compound & space group & case & functional & remark & result \\
\hline
Rb2CoSe2 & Ibam & - & r2SCAN+rVV10 & - & E_f -0.98 eV per atom \\
Ca3AlN3 & Cmce & - & DFT (r2SCAN) & - & mean on-site force constant Φii of Ca 127 N/m; mean on-site force constant Φii of Al 331 N/m; mean on-site force constant Φii of N 170 N/m \\
CuBS2 & I-42d & holes & r2SCAN+SOC & - & thermoelectric power (TEP) at 300 K with doping of 1e+18 per cubic centimetre 523 uV/K; thermoelectric power (TEP) at 300 K with doping of 1e+19 per cubic centimetre 332 uV/K; thermoelectric power (TEP) at 300 K with doping of 1e+20 per cubic centimetre 184 uV/K; thermoelectric power (TEP) at 300 K with doping of 1e+21 per cubic centimetre 112 uV/K \\
ZnGa2Se2S2 & P1 & - & DFT (r2SCAN) & - & longitudinal e_max 0.13 C/m2; maximum longitudinal piezoelectric coefficient d33* 1.6 pC/N; largest shear piezoelectric modulus d 3.0 pC/N; hydrostatic piezoelectric strain coefficient (magnitude) 0.4 pC/N; maximum longitudinal piezoelectric voltage coefficient g33* 20.0 mV m/N; maximum k_t² 0.2 % \\
NiAs-type cobalt monoantimonide & P63/mmc & - & DFT (r2SCAN) & - & Co c-axis RMS displacement at 298 K 0.067 Å; r.m.s. amplitude of thermal vibration of Co transverse to the c-axis at T = 298 K 0.078 Å; Sb c-axis RMS displacement at 298 K 0.076 Å; r.m.s. amplitude of thermal vibration of Sb transverse to the c-axis at T = 298 K 0.068 Å \\
Gd3CdAlS7 & P63 & - & DFT (r2SCAN) & - & slope of ω(P) for the highest-energy phonon 7.3 cm-1/GPa; mode Grüneisen parameter γ of the highest optical phonon 0.93; minimum mode Grüneisen parameter for frequencies at or above 50 cm-1 0.46; modulus of volume elasticity 59 GPa \\
3R-MoSeS & R3m & at 600 K & r2SCAN+rVV10 & - & lattice component of thermal conductivity (κl) 23 W/(m·K); lattice thermal conductivity κ_pure of isotopically pure material 24 W/(m·K); lattice thermal conductivity at a grain size of 100 nm 13 W/(m·K); phonon thermal diffusivity 11 mm²/s; volumetric specific heat at constant volume 2.08 MJ/(m³ K); heat-capacity-weighted mean anharmonic linewidth relative to frequency (%) 0.56 \\
zinc metagermanate & Amm2 & - & DFT (r2SCAN) & signs depend on the cell's orientation & SHG coefficient d32 2.31 pm/V; SHG coefficient d33 -1.80 pm/V; SHG coefficient d31 1.17 pm/V \\
TlGdTe2 & R-3m & - & r2SCAN+rVV10 and PBEsol & - & vibrational frequency with the highest IR intensity 107 cm⁻¹; intensity of the strongest IR band 509 km/mol; summed IR intensity ΣI_IR 750 km/mol; ωLO,max 156 cm⁻¹ \\
tetragonal pentatantalum trisilicide & - & - & DFT (r2SCAN) & - & superconducting gap parameter Δ 0.087 meV; λL 95 nm; SC coherence length (ξ) 510 nm; electronic specific heat coefficient γ including electron-phonon enhancement 11 mJ/(K² mol of formula units); spin-summed density of states at the Fermi energy 0.41 per eV per atom; unscreened plasma frequency 2.5 eV \\
AgGaTeSe & Cc & electrons & r2SCAN+SOC & The undoped crystal's own electrons and holes change the coefficient by 10 μV/K or more up to 10¹⁸ per cm³ at 900 K, and the second set's often at heavier doping and lower temperature too. Those values hang on the gap, and on giving electrons and holes the same relaxation time. r2SCAN usually makes a gap too narrow. HSE06 gives these bands a gap of 1.20 eV & thermoelectric power (TEP) at 900 K with doping of 1e+18 per cubic centimetre -336 uV/K; thermoelectric power (TEP) at 900 K with doping of 1e+19 per cubic centimetre -170 uV/K; thermoelectric power (TEP) at 900 K with doping of 1e+20 per cubic centimetre -71 uV/K \\
ordered Ga0.75Al0.25N & P-43m & - & DFT (r2SCAN) & - & average phonon frequency of the Ga atoms 243 cm⁻¹; average phonon frequency of the Al atoms 435 cm⁻¹; average phonon frequency of the N atoms 607 cm⁻¹ \\